According to rev-vdW-DF2, Rh(acac)(cod) adsorbed on Rh(211) (acac: acetylacetonate, cod: 1,5-cyclooctadiene) has a minimum Rh-Rh bond length between adsorbate and surface of 2.64 angstrom, a nearest-neighbour H_ads–Rh_surf distance of 1.96 angstrom and a d_Rh–O of the adsorbed species of 2.27 angstrom.